Fm-3m LiCl(100) on Pm-3m SrTiO3(100); r²SCAN+rVV10 with HSE06 band edges; VBO (film relative to the substrate) -0.817 eV; CBO (film relative to the substrate) 3.74 eV
lithium azide (LiN$_3$) in C2/m; r²SCAN+rVV10; formation energy -0.21 eV/atom; vs measured: formation enthalpy 2.6 kcal/mol (298 K)
interface between iron(110) and potassium chloride (110); r²SCAN+rVV10 with HSE06 band edges; n-type barrier height 2.12 eV
Fm-3m NbC(100) on Pm-3m KTaO3(110); r²SCAN+rVV10 (remark: this method failed a lab check: work of separation); work of separation W$_{sep}$ 0.992 J m-2
Ni(111) on CuAlO2(01−12) (delafossite structure); r²SCAN+rVV10; interfacial spacing d 2.00 angstrom
fcc palladium(110) on orthorhombic indium phosphate (112); r²SCAN+rVV10 with HSE06 band edges (remark: this method failed a lab check: a barrier's change between two metals on one substrate); n-type barrier height 1.44 eV; p-type barrier height 3.09 eV
LaSnBi in Cmcm; PBEsol; modulus of rigidity (G) 34 GPa; Young modulus 86 GPa
bcc tungsten(100)/cubic calcium oxide (100) junction; r²SCAN+rVV10 (remark: this method failed a lab check: work of separation); work of separation W$_{sep}$ 1.30 J m-2
Ti3V2Ge3 in P63/mcm; r2SCAN; total magnetic moment per atom 0.00 μB/atom
C15 YRh$_2$(110) on cubic cesium hexachloroplatinate (110); r²SCAN+rVV10 with HSE06 band edges (remark: this method failed a lab check: a barrier's change between two metals on one substrate); n-type barrier height 0.415 eV; p-type barrier height 2.74 eV
rhombohedral Sb$_2$TeSe$_2$(0001)/rhombohedral alumina(01-12) junction, fit 2; r²SCAN+rVV10; work of separation W$_{sep}$ 0.387 J m-2; shortest nearest-neighbor distance across the interface 3.06 angstrom; interfacial dipole -0.355 eV
rhombohedral copper gallium oxide (01-12)/tetragonal AgLaOS(001) junction; r²SCAN+rVV10; shortest nearest-neighbor distance across the interface 2.36 angstrom; interfacial dipole 0.255 eV